Calculated properties

HSE06@PBE gives the (112̄0) surface of rhombohedral ZnMgSSe [R3m, rhombohedral] (4.0 Å film) a calculated smallest direct gap of 4.035 eV.
PBEsol predicts that a neutral vacant Ca site (Va(Ca)) in rhombohedral Mg₄CaO₅ [R3̄m, rhombohedral] (40-atom cell) has a net spin moment of the cell of 1.965 μB and a largest spin moment on one atom of 0.199 μB.
PBE gives the (110) surface of cubic SrB₆ [Pm3̄m, cubic] (5.9 Å film) a surface energy of 2.8 J/m².
r²SCAN predicts that a neutral vacant Si site (Va(Si)) (site 4 of 6) in triclinic Si₆C₅Ge [P1, triclinic] (36-atom cell, from the pure elements) has a formation energy of 4.6 eV.
r²SCAN predicts that a sheet of In2AsBi (remark: doubtful) has a work function of 4.3 eV.
r²SCAN predicts that TiGe2SiO8 [Pmmn] has a density of 5.233 g/cm³, a mean distance to the nearest neighbour of 1.833 Å, a lattice constant a of 6.207 Å, a lattice constant b of 6.253 Å, a lattice constant c of 5.710 Å and a mean distance from Ti to its 6 nearest neighbours of 1.937 Å.
PBE gives monoclinic Al₄AsPSb₂ [Cm, monoclinic] (remark: doubtful) a static dielectric constant of 13.
LDA predicts that the (112̄0) surface of CuPt-ordered In₀.₅Ga₀.₅Sb [R3m, rhombohedral] (6.6 Å film) has a surface energy of 0.6 J/m².